Task: estimate the DFT-PBEsol result for cation-codoped polar orthorhombic ZrO$_2$ containing Ga (6.25% of cation sites) and Nb (6.25% of cation sites) (σ = 0, Zr$_{28}$Ga$_2$Nb$_2$O$_{64}$ SQS (one configuration), homogeneous P reversal through Pbcm, O anions traversing the metal planes) (remark: not checked against measurements).
Answer: energy barrier to polarisation reversal, ΔE$_b$ 123.6 meV per formula unit, ΔE(reversed − initial), same dopant site occupancy 3.9 meV per formula unit and P$_{sp}$ (half the switching charge along c) 72.1 μC cm⁻²